monoclinic disodium hydrogen phosphite (Na$_2$HPO$_3$) (space group P2$_1$/c) by r2SCAN → electron mass (at 11° from c) 0.95 m_e, electron mass (at 11° from the normal to the bc plane) 2.2 m_e, electron mass (along b) 5.6 m_e
monoclinic V$_2$O$_9$Se$_2$ (space group P2$_1$/c) by r2SCAN → r2SCAN gap without the coupling 2.14 eV
tetragonal Mn$_4$LiK$_{11}$O$_{16}$ (space group I-42m) by r2SCAN+U → electron effective mass 43.00 m_e
triclinic C$_{11}$H$_9$NO$_4$ (space group P-1) by r2SCAN+rVV10 → electrons per atom (filled shells, C 2p) 2.6, band centre from the valence band top (filled shells, C 2p) -5.55 eV, electrons per atom (filled shells, H 1s) 0.6, band centre from the valence band top (filled shells, H 1s) -6.89 eV, electrons per atom (filled shells, O 2p) 4.6, band centre from the valence band top (filled shells, O 2p) -5.28 eV
cubic SnAlPt (space group F-43m) by r2SCAN → interband ε2 (0.5 eV) 36, interband ε2 (0.75 eV) 10, interband ε2 (1 eV) 4.9, interband ε2 (1.25 eV) 3.5, interband ε2 (1.5 eV) 3.7, interband ε2 (2 eV) 4.0
Ba2La2Ge4O13 (space group C2/c) by r2SCAN → bulk over shear modulus 2.01, longitudinal sound speed 4.69 km/s, transverse sound speed 2.56 km/s, mean sound speed 2.86 km/s, Debye temperature 343 K, minimum lattice thermal conductivity 0.89 W/(m K)
Cs2Si(OH)6 (space group R-3) by r2SCAN shifted to the HSE06 gap → onset of direct absorption at 1 per μm 6.31 eV, calculated onset above band gap 0.24 eV, onset of direct absorption at 10 per μm 7.35 eV, direct absorption at 589 nm 0.00 per μm, efficiency of an ideal solar cell 0.5 μm thick by direct absorption 0.0 %
orthorhombic RhErB$_4$ (space group Pbam) by r2SCAN → mean Bader charge (Er) 1.76 e, mean Bader charge (Rh) -0.15 e, mean Bader charge (B) -0.40 e
TlAcSe2 (space group R-3m) by r2SCAN+rVV10 shifted to the HSE06 gap → calculated onset above band gap 0.54 eV, onset of direct absorption at 10 per μm 3.63 eV, direct absorption at 589 nm 0.00 per μm, efficiency of an ideal solar cell 0.5 μm thick by direct absorption 7.4 %
tetragonal SnCoBa (space group P4/nmm) by r2SCAN+rVV10 (remark: metallic, and in good metals electrons carry most of the heat) → bulk over shear modulus 1.77, longitudinal sound speed 3.22 km/s, transverse sound speed 1.82 km/s, mean sound speed 2.03 km/s, Debye temperature 199 K, minimum lattice thermal conductivity 0.41 W/(m K)
triclinic Nd$_2$CoS$_2$O$_{14}$Te$_2$ (space group P-1) by r2SCAN+U → electron density of states mass 8.1 m_e, effective density of conduction states at 300 K 5.7e+20 per cm³, distance to the next conduction band of its spin 0.34 eV, distance to the conduction bottom of the other spin 0.41 eV, hole mass 14 m_e, hole density of states mass 7.3 m_e
monoclinic Al$_2$Ag$_4$Ca$_3$ (space group C2/m) by r2SCAN → shear modulus 21.2 GPa, Young's modulus 56.1 GPa, Poisson ratio 0.32, density 4.86 g/cm³, hydrostatic bulk modulus 50.4 GPa, universal anisotropy index 0.52
Cs2CeGe3O9 (space group P63/m) by HSE06 → calculated band gap 4.31 eV
tetragonal CuPd$_{14}$Ta (space group P4/mmm) by r2SCAN → electrons per atom (filled shells, Ta 5d) 3.5, band centre from the Fermi level (filled shells, Ta 5d) -3.58 eV, electrons per atom (filled shells, Pd 4d) 9.3, band centre from the Fermi level (filled shells, Pd 4d) -2.67 eV, electrons per atom (filled shells, Cu 3d) 9.8, band centre from the Fermi level (filled shells, Cu 3d) -2.05 eV
C11H12Cl2N2OS2 (space group P-1) by r2SCAN+rVV10 → electron effective mass 9.50 m_e
monoclinic K$_2$Rb$_3$CsF$_6$ (space group C2/m) by HSE06 → calculated band gap 7.58 eV